First-principles data

compound & space group & functional & work function φ [eV] \\
\hline
GaSnSb (10-10) & P6₃/mmc & r²SCAN+rVV10 & 4.58 \\